Simulation summary

Task: estimate the phonons alone in PBEsol, at 300 K result for Rh$_{2}$CaP$_{2}$ (I4/mmm).
Answer: electron mean free path at room temperature 5.5 nm

Q: What does phonons alone in r²SCAN, at 300 K give for InY$_{3}$N (Pm$\bar{3}$m)?
A: The electron mean free path at room temperature is 9.6 nm.